{"formula": "underdense amorphous InGaZnO₄ of density 5.24 g/cm³", "case": "O atom (bonded to 2 In and 2 Ga; 2.97 Å from the defect) at an O vacancy holding one H (charge +1; as H on metal; the missing O was bonded to 2 Ga and 1 Zn; nearest metals Ga at 1.9 Å, Zn at 2.7 Å, Ga at 3.1 Å, Zn at 3.2 Å and Ga at 3.3 Å)", "xc": "HSE06 on r2SCAN geometries", "remark": "such values missed their lab check; a learned potential made the glass", "¹⁷O quadrupole coupling C_Q (eQV_zz/h) [MHz]": 2.68}